First-principles data

According to transition-state theory on HSE06-D3(BJ)//r²SCAN+rVV10 with a ωB97M-V cluster correction, the reaction O-H* + SiH3(NSi2H6) → O-SiH2(NSi2H6)* + H2 (first ligand exchange) on hydroxylated α-cristobalite SiO₂(101) (single silanols, 4.9 OH/nm²) (lateral cell size 1.63 nm²) (remark: r2SCAN+rVV10 missed its lab check on barriers) has a decadic logarithm of the unimolecular rate constant (s⁻¹) for reaction of the adsorbed complex at 300 °C of -1.8 and a decadic logarithm of the unimolecular rate constant (s⁻¹) for reaction of the adsorbed complex at 400 °C of 0.1.

At the transition-state theory on HSE06-D3(BJ)//r²SCAN+rVV10 level, the reaction PH2* → PH* + H* (decomposition of an adsorbed fragment; the group's H moves to a surface Si atom that is two bonds from its site, and its P atom bonds to a surface Si atom that is two bonds from its site) at the two atoms of one dimer (Si-PH2 and Si-H) on otherwise clean Si(001)-2x1 strained in plane by −1.5% (lateral cell area of 2.29 nm²) (remark: r2SCAN+rVV10 missed its lab check on barriers; a bare dimer is flat rather than buckled in some state) shows a lg(k/s⁻¹) at 400 °C of 5.5, a lg(k/s⁻¹) at 600 °C of 7.2, a lg(k/s⁻¹) at 800 °C of 8.2 and a lg(k/s⁻¹) at 1000 °C of 8.9.